First-principles data

Compound, Symmetry, Theory, Average volume per atom [Å³ per atom]
Nb2Ag, P4/nmm, DFT-r2SCAN, 17.8